Simulation summary

We ran r2SCAN+rVV10 with HSE06 band edges on the Bi<sub>2</sub>O<sub>2</sub>Se (101)/CaF<sub>2</sub> (111) heterojunction and found that its valence band offset of Bi<sub>2</sub>O<sub>2</sub>Se with respect to CaF<sub>2</sub> is 4.97 eV.
We ran r2SCAN+rVV10 on NiSb (10-11) on top of Zn<sub>2</sub>SnO<sub>4</sub> (001) [spinel (100)] (remark: this method failed a lab check: work of separation) and found that its ideal work of separation is 1.45 J m⁻².
When Tl (0001) on TaN (110) (rock salt structure) is calculated with r2SCAN+rVV10, the interface distance d<sub>int</sub> is 2.42 Å.
When the W<sub>3</sub>Pb/a-HfSiO<sub>4</sub> interface is calculated with r2SCAN with HSE06 band edges (remark: a learned potential made the glass; doubtful), the p-type Schottky barrier height is 4.229 eV.
When Ca(OH)<sub>2</sub> (0001) on top of CoSi<sub>2</sub> (111) is calculated with r2SCAN+rVV10 (remark: this method missed its lab check), the bulk static ε<sub>zz</sub> of the film material (z along the film normal) is 4.34 and the electronic contribution to the film material's bulk dielectric constant along the normal is 2.49.
We ran r2SCAN+rVV10 on Au(111) on Si-ended W5Si3(110) (W5Si3 structure) and found that its ideal work of separation is 2.30 J m⁻², its interfacial work of adhesion (bounded above by 2γ of the metal) is 2.30 J m⁻², its Young contact angle θ<sub>Y</sub> is 29 ° and its interface distance d<sub>int</sub> is 1.72 Å.
When P63mc CdBr2(0001) [4H polytype] on F-43m ZnS(110) is calculated with r2SCAN+rVV10, the ideal work of separation is 0.18 J m⁻², the minimum interfacial distance is 3.48 Å and the potential step due to the interface dipole is -0.09 eV.
We ran r2SCAN+rVV10 on Pt<sub>3</sub>Te<sub>4</sub> (0001) on top of TeO<sub>2</sub> (110) (remark: this method failed a lab check: work of separation) and found that its ideal work of separation is 0.25 J m⁻².
When trigonal La2O3(01-11) deposited on Ag2BaSnSe4(001) is calculated with r2SCAN+rVV10, the ideal work of separation is 0.62 J m⁻², the minimum interfacial distance is 2.38 Å and the potential step due to the interface dipole is -1.24 eV.
We ran r2SCAN on the crystalline Ru<sub>3</sub>Al/a-Al<sub>2</sub>O<sub>3</sub> interface, interfacial oxygen 7 nm⁻² (remark: a learned potential made the glass; this method failed its lab check) and found that its effective metal work function is 5.243 eV.
When the a-B<sub>0.7</sub>Al<sub>0.3</sub>O<sub>1.5</sub>/GaN insulator-semiconductor interface is calculated with r2SCAN (remark: a learned potential made the glass), the density of the dielectric is 1.957 g/cm³ and the high-frequency dielectric constant of the insulator is 2.138.
We ran HSE06 on Ti<sub>5</sub>Si<sub>3</sub>(0001)/Si(111) contact with Te dopant atoms on interfacial Si sites (1.95×10¹⁴/cm²) (remark: another sort of site lies lower; the contact is strongly strained; the reference site may not be converged; a lone dopant may differ; an idealized interface; the same calculation in r2SCAN failed its lab check) and found that its segregation energy relative to bulk silicon is -2.39 eV, its E(solute at interface) − E(solute in bulk Ti<sub>5</sub>Si<sub>3</sub>) is -0.82 eV and its E(impurity in Ti<sub>5</sub>Si<sub>3</sub>) − E(impurity in Si) is -1.57 eV.
We ran r2SCAN+rVV10 on Pnma Ni2Si(001) on Pnma K2SO4(010) (remark: this method failed a lab check: work of separation) and found that its ideal work of separation is 0.67 J m⁻².
When the Co<sub>3</sub>Al/a-Al<sub>2</sub>O<sub>3</sub> interface is calculated with r2SCAN with HSE06 band edges (remark: a learned potential made the glass; doubtful), the p-type Schottky barrier height is 4.35 eV.
When Pmmn Ag3Sn(100) on R-3m LiPb(11-20) is calculated with r2SCAN+rVV10, the ideal work of separation is 1.17 J m⁻², the minimum interfacial distance is 2.85 Å and the contact potential difference is 0.65 eV.
When type-B CoSi<sub>2</sub> contact on Si(111), CoSi<sub>2</sub>(111)∥Si(111), with S dopant atoms on interfacial Si sites (0.65×10¹⁴/cm²) is calculated with r2SCAN (remark: the contact is strongly strained; an idealized interface; this method failed its lab check), the segregation energy relative to bulk silicon is -1.82 eV and the E(solute at interface) − E(solute in bulk CoSi<sub>2</sub>) is -1.20 eV.
When the a-Mg<sub>0.9</sub>Ta<sub>0.1</sub>O<sub>0.84</sub>N<sub>0.21</sub>/GaN insulator-semiconductor interface is calculated with dielectric-dependent PBE0 (remark: a learned potential made the glass), the calculated band gap of the dielectric is 4.460 eV.
When the CdSnP<sub>2</sub> (110)/hexagonal MoS<sub>2</sub> (0001) heterojunction is calculated with r2SCAN+rVV10 with HSE06 band edges, the valence band offset of CdSnP<sub>2</sub> with respect to MoS<sub>2</sub> is 0.07 eV and the conduction band offset of CdSnP<sub>2</sub> with respect to MoS<sub>2</sub> is -0.17 eV.
We ran r2SCAN on the a-Si<sub>0.6</sub>Ga<sub>0.4</sub>O<sub>1.8</sub>/4H-SiC insulator-semiconductor interface (remark: a learned potential made the glass) and found that its density of the dielectric is 2.981 g/cm³ and its high-frequency dielectric constant of the insulator is 2.413.
We ran r2SCAN+rVV10 with HSE06 band edges on the ZnSiO<sub>3</sub> (110)/cubic HfO<sub>2</sub> (111) heterojunction and found that its valence band offset of ZnSiO<sub>3</sub> with respect to HfO<sub>2</sub> is -1.22 eV and its conduction band offset of ZnSiO<sub>3</sub> with respect to HfO<sub>2</sub> is -1.10 eV.
When W<sub>5</sub>Si<sub>3</sub> (100) on top of V<sub>3</sub>Sn (100) is calculated with r2SCAN+rVV10, the ideal work of separation is 3.31 J m⁻², the minimum interfacial distance is 2.32 Å and the contact potential difference is 0.81 eV.
We ran r2SCAN+rVV10 on ZrH<sub>2</sub> (101) on top of NbIr (101) and found that its ideal work of separation is 3.17 J m⁻², its minimum interfacial distance is 2.01 Å and its contact potential difference is -0.60 eV.
We ran r2SCAN+rVV10 on R-3c AlF3(01-12) on Fm-3m Ni(100) (remark: an idealized interface; this method failed its lab check) and found that its clamped-ion interfacial 1/C is -1.2 m²/F and its added EOT (electronic response only) is -0.4 Å.
When a MgY/Si (110) Schottky contact is calculated with r2SCAN with HSE06 band edges (remark: this method failed its lab check), the n-type Schottky barrier height is 0.43 eV and the p-type Schottky barrier height is 0.69 eV.
We ran r2SCAN+rVV10 on AlP (110) on top of rhombohedral LaAlO<sub>3</sub> (10-14) and found that its ideal work of separation is 2.10 J m⁻², its minimum interfacial distance is 1.82 Å and its potential step due to the interface dipole is 2.00 eV.
We ran r2SCAN on the crystalline HfTi/a-ZrO<sub>2</sub> interface, interfacial oxygen 4.5 nm⁻² (remark: a learned potential made the glass) and found that its work function Φ of the detached electrode is 3.795 eV and its work of separation with slabs frozen at the interface geometry is 4.122 J m⁻².
When In0.625Ga0.375As/In0.9375Ga0.0625P on In0.9375Ga0.0625P(110) is calculated with HSE06 + SOC, the conduction band offset of In<sub>0.9375</sub>Ga<sub>0.0625</sub>P with respect to In<sub>0.625</sub>Ga<sub>0.375</sub>As is 0.327 eV, the valence band offset of In<sub>0.625</sub>Ga<sub>0.375</sub>As with respect to In<sub>0.9375</sub>Ga<sub>0.0625</sub>P is 0.514 eV, the calculated bandgap of In<sub>0.625</sub>Ga<sub>0.375</sub>As is 0.571 eV and the calculated bandgap of In<sub>0.9375</sub>Ga<sub>0.0625</sub>P is 1.411 eV.
When Ir<sub>3</sub>Si<sub>4</sub> (100) on top of GeS (100) is calculated with r2SCAN+rVV10, the minimum interfacial distance is 2.19 Å and the potential step due to the interface dipole is 0.39 eV.
We ran r2SCAN+rVV10 with HSE06 band edges on the cubic GeTe (100)/Ag<sub>2</sub>SO<sub>4</sub> (001) heterojunction and found that its valence band offset of GeTe with respect to Ag<sub>2</sub>SO<sub>4</sub> is 2.13 eV and its conduction band offset of GeTe with respect to Ag<sub>2</sub>SO<sub>4</sub> is -0.75 eV.
We ran r2SCAN with HSE06 band edges on a HfZn<sub>2</sub>/GaN (0001) Schottky contact (remark: this method failed its lab check) and found that its n-type Schottky barrier height is 0.42 eV and its p-type Schottky barrier height is 2.73 eV.
When Au (111) on PbO (001) (litharge type) is calculated with r2SCAN+rVV10 (remark: this method failed a lab check: a work of adhesion's change between two substrates), the ideal work of separation is 0.66 J m⁻², the interfacial work of adhesion (bounded above by 2γ of the metal) is 0.66 J m⁻² and the Young contact angle θ<sub>Y</sub> is 117 °.
When the largely disordered Zr<sub>3</sub>Pt/a-Al<sub>2</sub>O<sub>3</sub> interface, interfacial oxygen 4.5 nm⁻² is calculated with r2SCAN with HSE06 band edges (remark: a learned potential made the glass; doubtful), the p-type Schottky barrier height is 5.012 eV.